* gaseous ScH(NMe2)2, name: bis(dimethylamido)hydridoscandium: ωB97M-V//ωB97X-D3(BJ) Sc 3d share of the extra electron's orbital in the relaxed anion 36 %, Sc 4s share of the extra electron's orbital in the relaxed anion 30 %, share of the extra electron's orbital in the relaxed anion that lies outside the free atoms' occupied shells 28 %, root-mean-square radius of the extra electron's orbital in the relaxed anion 2.4 Å